* Tl2SnF6 (space group Fm-3m): r2SCAN+U theoretical min. direct gap 5.02 eV
* RbVWBr6 (space group P3m1): r2SCAN+U+rVV10 theoretical min. direct gap 3.14 eV
* cadmium silicon diphosphide chalcopyrite: HSEsol theoretical min. direct gap 1.90 eV, crystallographic density D_x 4.05 g/cm^3, decomposition energy ΔE_d (compound minus competing phases) -113 meV per atom [experiment: smallest direct gap 2.71 eV (300 K, reflectance spectra), density 4 g/cm³ (chalcopyrite)]
* Cs3As7 (space group P2_1/m): hybrid DFT (HSE06) theoretical min. direct gap 2.21 eV
* Na2Tl4(CO3)3 (space group Cm): DFT (r2SCAN) theoretical min. direct gap 3.30 eV
* Cs2PaF7 (space group Cmme): hybrid DFT (HSE06) theoretical min. direct gap 6.56 eV
* Pt2PI (space group P-4m2): hybrid DFT (HSE06) theoretical min. direct gap 0.17 eV
* TlBi2BS5 (space group P21/m): hybrid DFT (HSE06) theoretical min. direct gap 1.98 eV
* K2Y4Cu4Se9 (space group C2/m): hybrid DFT (HSE06) theoretical min. direct gap 1.80 eV
* chalcopyrite InAlAs2 (space group I-42d): hybrid DFT (HSE06) theoretical min. direct gap 1.64 eV
* alpha-iron sesquioxide (space group R-3c): hybrid DFT (HSE06) theoretical min. direct gap 3.44 eV, crystallographic density D_x 5.28 g/cm^3 [experiment: smallest direct gap 2.58 eV (corundum, photoelectrochemical spectral response), density 5.24 g/cm³ (α, mineral)]
* TiSnO3 (space group R3m): hybrid DFT (HSE06) theoretical min. direct gap 2.77 eV
* sodium metabismuthate (space group Fd-3m): hybrid DFT (HSE06) theoretical min. direct gap 1.32 eV
* LiTlTe (space group P4/nmm): hybrid DFT (HSE06) theoretical min. direct gap 1.97 eV
* GdBrCl (space group P-3m1): r2SCAN+rVV10 theoretical min. direct gap 1.35 eV
* NaAgTe (space group P4/nmm): HSEsol theoretical min. direct gap 1.18 eV, crystallographic density D_x 5.73 g/cm^3, decomposition energy ΔE_d (compound minus competing phases) -46 meV per atom